When an O atom (bonded to 3 In; to 4 In without the defect; 3.25 Å from the defect) at an O vacancy holding two H (charge +2; as one H on metal and a hydroxyl; the missing O was bonded to 4 In; nearest metals In at 2.1 Å, In at 2.2 Å, In at 2.3 Å, In at 2.7 Å and In at 3.6 Å) in amorphous In-Ga-Zn oxide (In:Ga:Zn = 4:1:1) is calculated with r²SCAN (remark: such values missed their lab check; a learned potential made the glass; includes a lasting rearrangement of the glass), the ¹⁷O C_Q is 4.46 MHz and the asymmetry ηQ of the quadrupole coupling tensor is 0.47. When a free-standing (100) film of 8 cation layers cut from tetragonal (P42/nmc) HfO2 (indexed on a 3.6 × 3.6 × 5.2 Å cell, with 1 × (O replaced by NH) on each face per 37 Å² cell) is calculated with HSE06 on r²SCAN+rVV10 geometries (remark: not checked against measurements; the film left that phase as it relaxed, and what it became depends on the search; sensitive to the arrangement of H), the absolute vacuum-level difference between the two surfaces is 0.00 eV. When the band of the bend of SiH bonded to three Si (4 modes per cell) at the reacting site before the step SiH3* → SiH* + H2(g) (at two bonded surface atoms (Ge-SiH3 and Ge-H)) on (110)-oriented silicon with hydrogen surface termination outside the reaction site (supercell cross-section 1.3 nm²) is calculated with PBEsol (remark: not checked against measurements), the IR intensity per cell with the field normal to the surface is 1.5 km/mol. When the reaction Ru(Cp)* + O* → Ru* + cyclo[CH(O)CHCHCHCH]* on Ru(0001) is calculated with harmonic transition-state theory on RPBE//rev-vdW-DF2 (remark: the saddle is only one stage's, and another may be higher; DFT didn't follow the whole path), the log10 k_fwd (s⁻¹ per site, unit coverages) at 200 °C is -21.2, the log10 k_fwd (s⁻¹ per site, unit coverages) at 300 °C is -15.6, the log10 k_fwd (s⁻¹ per site, unit coverages) at 400 °C is -11.6 and the log10(k_rev/s⁻¹) at 300 °C, per site at unit coverages is 2.9. We ran LAK on r²SCAN geometries on an O atom (bonded to 1 In, 1 Ga and 2 Zn; 3.39 Å from the defect) at interstitial H (charge -1; as a hydroxyl; nearest metals Ga at 2.6 Å, In at 2.9 Å, In at 3.0 Å, Ga at 3.8 Å and Zn at 3.8 Å) in low-density amorphous InGaZnO4 (4.75 g/cm³) (remark: such values missed their lab check; a learned potential made the glass; metals trap two of the electrons, and in HSE06 such forms are almost never as stable as charge +1) and found that its ¹⁷O C_Q is 1.42 MHz. We ran r²SCAN+rVV10//rev-vdW-DF2 on CO on Al-terminated θ-CuAl2(001) with 10.9 preadsorbed O atoms per nm² (cell cross-section 1.46 nm^2) (remark: the same calculation in rev-vdW-DF2 missed its lab check on clean surfaces; the surface itself rearranges; the layer rearranges into a higher form than its reference, and a lower one may exist; an adsorbed state may be short-lived; the layer has a lower arrangement that the search missed; may include a further rebuilding of the surface) and found that its adsorption energy (negative values indicate binding) is -1.50 eV and its weakening of adsorption relative to the clean surface (positive if weaker) is -0.70 eV. We ran HSE06-D3//r²SCAN+rVV10 on InMe3 adsorbed on bare MgO(100) (coverage 0.71 per nm², intact) (remark: not checked against measurements) and found that its E_ads (negative for stable adsorption) is -1.57 eV. We ran r²SCAN on r²SCAN+rVV10 geometries on an O atom (bonded to Mo) of intact adsorbed MoOCl4 on (0001)-oriented crystalline SiO2 (α-quartz) with 9.7 geminal surface hydroxyls per nm² (adsorbed at an areal density of 0.70/nm²) (remark: less sure, as electrons probably drifted into a level that the hole pulls down) and found that its Q_Bader of O (final state, incl. core-hole charge) is -0.44 e and its change in adsorbate Bader electron population from the ground state to the core-hole state (overestimates electron transfer) is 0.13. When the reaction Hf(NO3)4 → Hf(NO3)3* + NO3* on OH-terminated amorphous TiO2 (4.1 OH nm⁻²) (1.46 nm² supercell, gas pressure 10 Pa) is calculated with transition-state theory on HSE06-D3(BJ)//r²SCAN+rVV10 (remark: r2SCAN+rVV10 missed its lab check on sticking probabilities; a lower path may exist; one patch of a glass that a learned potential made; the product can fall back, so it assumes a further step that takes 1 s), the base-10 logarithm of the per-site net rate in s⁻¹ at 150 °C, assuming no competing reactions is -1.1, the base-10 logarithm of the per-site net rate in s⁻¹ at 250 °C, assuming no competing reactions is -1.6, the base-10 logarithm of the per-site net rate in s⁻¹ at 350 °C, assuming no competing reactions is -3.8 and the base-10 logarithm of the per-site net rate in s⁻¹ at 450 °C, assuming no competing reactions is -5.5. We ran HSE06 ΔSCF on r²SCAN+rVV10 geometries on a surface In atom (bonded to 3 P, and to S of the adsorbate; 0.4 Å below the adsorbate-free surface's top heavy atom) beside intact adsorbed EtSH on clean (110) surface of InP (adsorbed at an areal density of 0.68/nm²) (remark: its lab check passed, but had no case like this) and found that its XPS chemical shift of In 3d5/2 from the substrate component is 0.10 eV. When the point defect Sb_N in hexagonal gallium nitride (charge +2, spin 1, about C1 symmetry, nucleus: Ga with 3 N at 1.89 to 1.90 Å and 1 Sb at 2.51 Å, 2.51 Å from the atom with the most spin) is calculated with DD-PBE0 on HSE06 geometries (remark: the ground state is unsure; the isotropic part lacks core polarization), the A_iso(⁶⁹Ga) is -55.1 MHz and the Ga-69 dipolar hyperfine constant A_dip (A∥ = A_iso + 2A_dip) is 18.9 MHz. We ran HSE06 on O_N–Si_N in beta-silicon nitride (lowest-energy configuration for each charge state) (remark: not checked against measurements) and found that its lowest eigenvalue of the elastic dipole tensor in charge state -2, with the Fermi level at the VBM (positive for lattice expansion) is 18.7 eV, its intermediate principal value of the elastic dipole tensor (positive = expansive) for charge state -2, Fermi level at the VBM is 26.9 eV and its maximum eigenvalue of the elastic dipole tensor Pij for q = -2 and EF = E_VBM (positive = expansive) is 33.6 eV. When an added ruthenium atom in amorphous SiO2 with OH/Si = 1/6 (q = +1, midgap Fermi level, mean over the most stable site in each supercell) is calculated with DD-PBE0 on r²SCAN geometries (remark: not checked against measurements; the glass is a bond-switching model; this method may prefer other sites), the dissolution energy with respect to a free Ru atom is -2.13 eV. When the point defect C_Al in wurtzite aluminum nitride (charge -1, Cs symmetry, atom: the defect's C, with 3 N and 2 Al as neighbours) is calculated with RPBE at r²SCAN's lattice, the highest single-atom vibrational wavenumber with all other atoms frozen is 687 1/cm. We ran transition-state theory on r²SCAN+rVV10 on a single Cu adatom at an A-type step on Cu(111) with Sn in every other edge site (remark: this method missed its lab check on barriers; the adatom is metastable, as it's lower once it enters or rearranges the surface; the added element's arrangement is assumed) and found that its hop frequency per pathway along the bottom of the step at 25 °C is 1.1e+08 s⁻¹, its hop frequency per pathway along the bottom of the step at 100 °C is 8.9e+08 s⁻¹, its hop frequency per pathway along the bottom of the step at 250 °C is 9.3e+09 s⁻¹ and its hop frequency per pathway along the bottom of the step at 400 °C is 3.4e+10 s⁻¹. We ran ωB97M-V//ωB97X-D3(BJ) on electron-impact ion-pair formation from gas-phase TaF3(OH) giving TaF2(OH)⁺ and F⁻ (remark: not checked against measurements) and found that its thermochemical onset at 0 K is 9.90 eV. When an unsupported (100) film with a thickness of 2.96 nm, made of TiN (titanium nitride) (Fm-3m, No. 225) (14-layer slab at 300 K, current in the [011] direction) is calculated with r²SCAN (remark: not checked against measurements), the width-normalized ballistic conductance is 46.1 G₀/nm, the ballistic conductance normalised to cross-sectional area is 1.20 ×10¹⁵ S/m², the area-normalized ballistic conductance relative to bulk is 0.958 and the σ/σ_bulk in the constant relaxation time approximation with τ = τ_bulk is 0.924. We ran harmonic transition-state theory on rev-vdW-DF2 on the reaction Al(acac)(CH3)* → Al(acac)* + CH3* on Al/Co-terminated CoAl(110) (acac: acetylacetonate) (remark: this method missed its lab check on barriers; the program warned about an electronic state) and found that its log10 of the forward rate constant in s⁻¹ at 200 °C is 8.2, its log10 of the forward rate constant in s⁻¹ at 300 °C is 9.3 and its log10 of the forward rate constant in s⁻¹ at 400 °C is 10.1. We ran RPBE on rescaled r²SCAN geometries on a free-standing [10-10] nanowire (d = 0.99 nm) of TaN (tantalum nitride) (P-6m2, No. 187) (36-atom Ta18N18 repeat unit, axial transport at 300 K) (remark: not checked against measurements; another spin state competes) and found that its ballistic Landauer conductance is 2.10 G₀, its ballistic conductance normalised to cross-sectional area is 0.209 ×10¹⁵ S/m², its area-normalized ballistic conductance relative to bulk is 5.06, its σ/σ_bulk in the constant relaxation time approximation with τ = τ_bulk is 2.17 and its relative contribution of the majority spin channel to the total ballistic conductance is 37 %. We ran a mean-field microkinetic model on RPBE//rev-vdW-DF2 (worse than guessing on published processes) on thermal atomic layer deposition of Co on Co(0001) using CoCl2, NH3 and H2, pulsed in that order (doses: 10 Pa for 2 s then 100 Pa for 10 s then 100 Pa for 10 s, with 5 s purges) (remark: this model missed its lab check; growth may be false or begin too cold, as the functionals may put it too far downhill; self-limited growth) and found that its net Co growth per cycle at 400 °C is 0.51 atoms/nm². We ran r²SCAN + Landauer transport on a symmetric Σ5 [001] tilt grain boundary on the (310) plane of CsCl-type RuAl containing Si in place of Ru (1.18 at/nm² of solute) (remark: this method missed its lab check on pure metals' clean boundaries; may not be converged) and found that its ΔRA relative to the clean boundary is -0.060 fΩ m², its Sharvin-corrected specific resistance is 2.34 fΩ m², its mean electron reflection probability is 75.4 % and its Landauer conductance per unit cross-sectional area is 0.3223 ×10¹⁵ S/m². When a regular Hf-O bond near the interface of amorphous HfO2 on amorphous InGa3Zn2O8 (1.6 Å into the amorphous HfO2 from interface 2, total charge 0, reaction: Hf-O + HF → Hf-F + H-O) is calculated with HSE06 (remark: one path at one site in one model; not checked against measurements), the final-state energy on the reaction path, measured from the unreacted neutral site and isolated HF is -0.21 eV. We ran ωB97M-V//ωB97X-D3(BJ) on the bimolecular gas-phase exchange AlH(CH3)2 + SiH2Cl2 → AlH2(CH3) + SiHCl2CH3 (remark: not checked against measurements) and found that its enthalpy of reaction at 298 K is -15.5 kJ/mol, its ΔG_rxn (100 °C, 1 bar) is -13.9 kJ/mol, its ΔG_rxn (200 °C, 1 bar) is -13.9 kJ/mol, its ΔG_rxn (300 °C, 1 bar) is -14.0 kJ/mol and its ΔG_rxn (400 °C, 1 bar) is -14.2 kJ/mol. When the reaction TaCp(CO)* → Ta(Cp)* + CO* on Si-terminated TaSi2(10-12) is calculated with rev-vdW-DF2, the length of the breaking Ta-C bond in the transition state is 2.34 angstrom, the absolute value of the transition-state imaginary frequency, frozen slab is 153 1/cm, the net Bader charge of the adsorbate at the transition state is 0.03 e and the ΔZPE‡ (forward) is -0.02 eV.